PBE gives MnP-type nickel monosilicide(100) surface [Pnma] (5.2-Å-thick slab) an E_surf of 2.08 J/m². RPBE gives cubic aluminium arsenide(110) surface (16.2-Å-thick slab) (remark: doubtful: it includes the strain energy of another functional's geometry) an E_surf of 0.65 J/m². PBEsol predicts that NbTaN(100) surface [P4/nmm] (7.8-Å-thick slab) has an E_surf of 2.68 J/m². PBEsol predicts that the (11-20) surface of Cd2SeTe [R3m] (4.5 Å film) has an E_surf of 0.24 J/m². PET-OMAD-S (machine-learned potential) predicts that TiZr2N3(001) surface [I4/mmm] (13.5-Å-thick slab) has an E_surf of 1.17 J/m². LDA gives Al2GaNP2(100) surface [I-4m2] (7.3-Å-thick slab) (remark: doubtful: it includes the strain energy of another functional's geometry) an E_surf of 0.99 J/m². PBE predicts that C54 titanium disilicide(010) surface [Fddd] (4.1-Å-thick slab) has an E_surf of 1.90 J/m². LDA gives rutile titanium(IV) oxide(001) surface [P42/mnm] (14.6-Å-thick slab) an E_surf of 1.60 J/m². Experiment gives TiO2 (rutile, P42/mnm) a mean surface energy of 2.2 J/m² (anhydrous surface).